crystal & space group & case & functional & result \\
\hline
Al1 O6 Sn2 Ta1 & P4/mmm & fixed Sn$_2$GaTaO$_6$ cell & DFT-PBE & avg. NN distance r$_{NN}$ 2.115 Å; avg. NN distance at the Al site (6 neighbors) 1.990 Å \\
Br1 Cs2 I1 & P4/mmm & - & DFT-PBE & ΔH$_f$ -1.73 eV/atom \\